{"formula": "NaRhSi", "sg": "Pnma", "xc": "DFT (r2SCAN)", "G [GPa]": 42, "Young's modulus E [GPa]": 112}
{"formula": "MgSiO3", "sg": "P-1", "xc": "DFT (r2SCAN)", "calculated density [g/cc]": 3.07, "energy above the convex hull of competing phases [meV per atom]": 42, "cohesion energy [eV/atom]": 6.01, "experimental value": "MgSiO3 (enstatite, Pbca): density = 3190 kg/m³"}
{"formula": "monoclinic Cd₂₃PtSe₂₄", "sg": "Cm", "xc": "hybrid DFT (HSE06)", "calculated minimum direct energy gap [eV]": 0.73, "calculated density [g/cc]": 6.69, "energy above the convex hull of competing phases [meV per atom]": 190}
{"formula": "cubic Tl₂MgO₄(110) surface", "sg": "Fd3̄m", "xc": "DFT (r2SCAN)", "surface energy σ [J/m2]": 0.92}
{"formula": "KBa14LaSc16O40", "sg": "Pm", "xc": "DFT (r2SCAN)", "total magnetic moment per atom [μB/atom]": 0.00}
{"formula": "MoIr", "sg": "Pmma", "xc": "DFT (r2SCAN)", "average energy of a set of vacancies [eV]": 3.08}
{"formula": "tetragonal Ra₂P", "sg": "I4̄2d", "xc": "r2SCAN+D4", "bulk modulus [GPa]": 20}
{"formula": "tetragonal Cs₂LiScAs₂(001) surface", "sg": "P4̄m2", "xc": "r2SCAN+rVV10", "surface energy σ [J/m2]": 0.17}
{"formula": "hexagonal CuSb(112̄2) surface", "sg": "P6₃/mmc", "xc": "DFT (r2SCAN)", "E_vac − EF [eV]": 4.56}
{"formula": "anilite (Cu₇S₄)", "xc": "DFT (r2SCAN)", "bulk modulus [GPa]": 90}
{"formula": "orthorhombic BiF₅", "sg": "Pnma", "xc": "r2SCAN+rVV10", "bulk modulus [GPa]": 20}
{"formula": "Hg5Cd11P32", "sg": "P1", "xc": "hybrid DFT (HSE06)", "calculated minimum direct energy gap [eV]": 1.11, "calculated E_gap with SO coupling [eV]": 1.11}
{"formula": "tetragonal V₂O₅", "sg": "P4", "xc": "DFT (r2SCAN)", "formation energy per atom [eV/atom]": -2.46, "experimental value": "V2O5 (Pmmn): formation enthalpy = -1551.3 kJ/mol, or -2.2969 eV/atom (298 K)"}
{"formula": "hexagonal Lu₂TaAlC₂", "sg": "P6₃/mmc", "xc": "DFT (r2SCAN)", "bulk modulus [GPa]": 132}
{"formula": "orthorhombic SrLaRu₂O₆(110) surface", "sg": "Pmn2₁", "xc": "DFT (r2SCAN)", "surface energy σ [J/m2]": 1.51}
{"formula": "KMo3N4", "sg": "P-3m1", "xc": "DFT (r2SCAN)", "mean atomic volume [Å³/atom]": 11.1}